{"formula": "BBaLiSe3", "sg": "C2/m", "case": "at 6 GPa", "xc": "r2SCAN+D3(BJ)-ATM", "volume per atom [Å³ per atom]": 22}
{"formula": "Ag3AuSn intermetallic", "sg": "Cm", "xc": "PBEsol", "volume per atom [Å³ per atom]": 18}
{"formula": "ZrHfCN", "sg": "I-4m2", "xc": "r²SCAN", "volume per atom [Å³ per atom]": 12}
{"formula": "AsIn4PSb2", "sg": "P-4m2", "xc": "HSE06", "volume per atom [Å³ per atom]": 31}
{"formula": "SnSi5", "sg": "I-4m2", "case": "at 1.5 GPa", "xc": "LDA", "volume per atom [Å³ per atom]": 21}
{"formula": "CoNi3O4Te4", "sg": "I4mm", "xc": "r²SCAN", "remark": "doubtful", "volume per atom [Å³ per atom]": 18}
{"formula": "ordered Cd0.2Zn0.8O", "sg": "C2/m", "xc": "HSE06", "volume per atom [Å³ per atom]": 10}
{"formula": "SrLi6F8 (strontium lithium fluoride)", "sg": "R-3", "xc": "PBEsol", "volume per atom [Å³ per atom]": 11}
{"formula": "HfTaNbC3 (hafnium tantalum niobium carbide)", "sg": "Imm2", "xc": "SevenNet-0 (machine-learned potential)", "volume per atom [Å³ per atom]": 12}
{"formula": "VW3", "sg": "Fm-3m", "xc": "PBEsol", "volume per atom [Å³ per atom]": 15}
{"formula": "Ca2VO4", "sg": "Fd-3m", "xc": "r2SCAN+D3(BJ)-ATM", "volume per atom [Å³ per atom]": 13}
{"formula": "C4Si3Ti", "sg": "R3m", "case": "at 4 GPa", "xc": "GFN1-xTB (tight binding)", "volume per atom [Å³ per atom]": 11}
{"formula": "BaAl2Sn2 intermetallic", "sg": "I4/mmm", "xc": "rev-vdW-DF2", "volume per atom [Å³ per atom]": 29}
{"formula": "MoZnInF6 (molybdenum zinc indium fluoride)", "sg": "P312", "xc": "r²SCAN", "volume per atom [Å³ per atom]": 17}
{"formula": "RbKNaSb", "sg": "F-43m", "xc": "PBEsol", "volume per atom [Å³ per atom]": 34}
{"formula": "Rh3Al", "sg": "I4/mmm", "xc": "LDA", "volume per atom [Å³ per atom]": 13}